monoclinic HfO2 (space group P21/c), interstitial Rh, net spin 1 μB at charge 0 and 0 μB at charge -1 | HSE06 (remark: one charge is never the lowest (negative U); the host also self-traps holes; such energies were too low in their lab check) | vertical emission energy for radiative hole capture at charge state -1 2.83 eV